Within r²SCAN+D3(BJ)-ATM, a free-standing 2D crystal of WMoS3Se (Pmc2_1, no. 26) (thickness of 2 layers) is found to have a cleavage energy Ecl of 0.34 J/m2.
A free-standing 2D crystal of HfSnSe4 (P2_1/m, no. 11) (thickness of 2 layers) was studied in HSE06+D3, where its cleavage energy Ecl equals 0.23 J/m2.
Within HSE06+D3, a sheet of Hf2TiS5Se (Cm) (1 layer) is found to have a cleavage energy Ecl of 0.25 J/m2.
A free-standing 2D crystal of Ni5GeS2 (I4/mmm, no. 139) (1L nanosheet) was studied in LDA, where its cleavage energy Ecl equals 0.48 J/m2.
Within rVV10, a free-standing 2D crystal of SnZnSSe (P3m1, no. 156) (thickness of 2 layers) is found to have a cleavage energy Ecl of 0.37 J/m2.
Within rVV10, a free-standing 2D crystal of NiSeS (R-3m, no. 166) (thickness of 2 layers) is found to have a cleavage energy Ecl of 0.67 J/m2.
Within LDA, a free-standing 2D crystal of TlAu3O6 (C2/m, no. 12) (1L nanosheet) is found to have a cleavage energy Ecl of 0.65 J/m2.
A free-standing 2D crystal of FeNiSe4 (C2/m, no. 12) (1L nanosheet) was studied in rVV10, where its cleavage energy Ecl equals 0.59 J/m2.
Within r²SCAN+D3(BJ), a free-standing 2D crystal of ZrTe2 (R-3m, no. 166) (1L nanosheet) is found to have a cleavage energy Ecl of 0.32 J/m2.
Within PET-MAD-S 1.6+D3(BJ) (machine-learned potential), a sheet of Bi2Sb2S3Te3 (P2/m) (3 layers) is found to have a cleavage energy Ecl of 0.30 J/m2.
A free-standing 2D crystal of ordered HfS1.6Se0.4 (C2/m, no. 12) (1L nanosheet) was studied in r²SCAN+D3(BJ), where its cleavage energy Ecl equals 0.33 J/m2.
A free-standing 2D crystal of CoTeI (C2/m, no. 12) (thickness of 3 layers) was studied in rVV10, where its cleavage energy Ecl equals 0.40 J/m2.